First-principles data

CdSiP2 (I-42d)
functional: HSE06
remark: without LO-TO splitting
highest zone-center phonon: 489 cm-1